Simulation summary

When W<sub>3</sub>Mo<sub>3</sub>B<sub>2</sub>P<sub>2</sub> (Amm2) (+2% equibiaxial strain in (001), other strain components zero) is calculated with PET-MAD-S 1.6 (machine-learned potential), the energy relative to the unstrained cell is 17.75 meV/atom and the mean in-plane stress, positive in tension is 10.78 GPa.
When ordered Sc<sub>0.75</sub>Ga<sub>0.25</sub>N (R-3m) ([11-20] axis strained by +2.25%, remaining dimensions unchanged) is calculated with PET-OMat-S+D3(BJ) (machine-learned potential), the energy relative to the unstrained cell is 6.649 meV/atom and the uniaxial stress, positive in tension is 8.582 GPa.
We ran SevenNet-0 (machine-learned potential) on MgY<sub>2</sub>Ge<sub>2</sub> (magnesium yttrium germanide) (P4/mbm) (+3% equibiaxial strain in (100), other strain components zero) and found that its energy relative to the unstrained cell is 18.11 meV/atom and its mean in-plane stress, positive in tension is 3.982 GPa.
We ran PET-OMat-S (machine-learned potential) on LaZn<sub>2</sub> intermetallic (P6/mmm) (+2.25% shear deformation between [1-100] and [0001]) and found that its energy relative to the unstrained cell is 0.418 meV/atom and its shear stress is 0.265 GPa.
We ran EAM (force field) on FePt<sub>2</sub>Ni<sub>5</sub> intermetallic (P4/mmm) (under biaxial strain of +1.5% in the (001) plane) and found that its energy relative to the unstrained cell is 2.312 meV/atom and its mean in-plane stress, positive in tension is 2.042 GPa.
We ran PET-OMat-S (machine-learned potential) on CsCl-type TiCo (-0.75% uniaxial deformation along [111]) and found that its energy relative to the unstrained cell is 0.427 meV/atom and its uniaxial stress, positive in tension is -1.357 GPa.
When MgCoO<sub>2</sub> (magnesium cobalt oxide) (Cm) (under biaxial strain of +1% in the (100) plane) is calculated with rigid-ion Morse (force field), the energy relative to the unstrained cell is 0.895 meV/atom and the mean in-plane stress, positive in tension is 1.206 GPa.
When ZrTi<sub>6</sub>N<sub>7</sub> (zirconium titanium nitride) (R-3m) (-0.75% uniaxial deformation along [1-100]) is calculated with PET-OMAD-S (machine-learned potential), the energy relative to the unstrained cell is 0.579 meV/atom and the uniaxial stress, positive in tension is -2.643 GPa.
We ran PET-OMAD-S (machine-learned potential) on In4Ga3AlN8 (Pm) (+2% biaxial strain in the (001) plane, other dimensions held) and found that its energy relative to the unstrained cell is 10.71 meV/atom and its mean in-plane stress, positive in tension is 6.250 GPa.
We ran MACE-MPA-0 (machine-learned potential) on Co<sub>4</sub>Hf<sub>4</sub>Si<sub>7</sub> (cobalt hafnium silicide) (I4/mmm) (-1% uniaxial deformation along [001]) and found that its energy relative to the unstrained cell is 1.421 meV/atom and its uniaxial stress, positive in tension is -3.317 GPa.
When ordered Zr<sub>0.25</sub>Ti<sub>0.75</sub>Se<sub>2</sub> (P-4m2) (under biaxial strain of -2% in the (100) plane) is calculated with MACE-MPA-0 (machine-learned potential), the energy relative to the unstrained cell is 3.430 meV/atom and the mean in-plane stress, positive in tension is -1.247 GPa.
When ordered Cd<sub>0.25</sub>Zn<sub>0.75</sub>Te (P3m1) ([0001] axis strained by +1.5%, remaining dimensions unchanged) is calculated with GGA-PBE, the energy relative to the unstrained cell is 1.635 meV/atom and the uniaxial stress, positive in tension is 1.210 GPa.
When ScInSi2O7 (C2) (-2% biaxial strain in the (001) plane) is calculated with SevenNet-l3i5 (machine-learned potential), the energy relative to the unstrained cell is 6.438 meV/atom and the mean in-plane stress, positive in tension is -4.307 GPa.
We ran GGA-PBEsol on ordered Ge<sub>0.75</sub>Si<sub>0.25</sub> (P3m1) (-1.5% uniaxial deformation along [0001]) and found that its energy relative to the unstrained cell is 2.767 meV/atom and its uniaxial stress, positive in tension is -2.605 GPa.
When CrSi2-type tantalum digermanide (-0.5% uniaxial deformation along [0001]) is calculated with SevenNet-0 (machine-learned potential), the energy relative to the unstrained cell is 0.276 meV/atom and the uniaxial stress, positive in tension is -1.041 GPa.
When CdZn<sub>2</sub>S<sub>2</sub>Te (P3m1) (under biaxial strain of +0.5% in the (11-20) plane) is calculated with GGA-PBEsol, the energy relative to the unstrained cell is 0.228 meV/atom and the mean in-plane stress, positive in tension is 0.457 GPa.